We ran PBE+D3(BJ) on platinum(IV) sulfide (PtS₂) (P3̄m1, no. 164) and found that its c44 is 49.07 GPa.

We ran WC on Fe₅CoB₆ (Amm2, no. 38) and found that its mean density of states in a window of roughly ±0.4 eV centred on EF is 0.728 states/eV per atom, its spin polarization around the Fermi energy is -42.23 % and its maximum atom-resolved spin moment is 1.510 μB.

When Cs2LiSbCl6 (P4/mmm) is calculated with DFT-LDA, the calculated E_gap is 0.29 eV.

When ordered GaP₀.₅As₀.₅ (P3m1, no. 156) (uniaxial [0001] strain of +0.8%) is calculated with GFN1-xTB (tight binding), the volume is 23.3 Å^3/atom.

We ran PBE+D3(BJ) on CuAu-ordered GaAs₀.₅Sb₀.₅ and found that its volume is 26.1 Å^3/atom.

We ran DFT (PBEsol) on ordered W₀.₆Mo₀.₄Si₂ (Fmmm, no. 69) and found that its lowest zone-centre optic mode frequency (negative when imaginary) is 105.1 cm^-1.

When MgBa₂TeO₆ (Fm3̄m, no. 225) is calculated with r2SCAN meta-GGA, the volume is 13.5 Å^3/atom.

We ran PET-OMat-S (machine-learned potential) on Cs₂RbAsBr₆ (Fm3̄m, no. 225) (ε_biax = +1.5% in the (001) plane) and found that its volume is 43.2 Å^3/atom.